DFT results

crystal  system  method  remark  average interatomic distance in the bonds that stretch [Å]  axial component of the bond's Cartesian interatomic force constant [eV/Å²]  proportion of the band due to the named motion [%]
amorphous SiO2 with 4.1 OH/nm²  band of the Si-O stretch of OH bonded to Si (mixed with the motion of the slab's own bonds; 4 modes per cell) at the reacting site before the step O-H* + SiMe2(NMe2)2 → O-SiMe(NMe2)2* + CH4, 1.5 nm² supercell  r2SCAN+rVV10  one small patch, and a learned potential made the glass  1.619  28.0  62